{"formula": "ordered Sn0.75Ge0.25Te0.75S0.25Se", "case": "free-standing 2D crystal", "xc": "DFT-PBEsol", "mean nearest-neighbour (NN) spacing [Å]": 2.660, "separation of the outermost nuclei along the surface normal [Å]": 3.530, "S–neighbour distance averaged over the 3 closest atoms [Å]": 2.543, "Te–neighbour distance averaged over the 3 closest atoms [Å]": 2.915}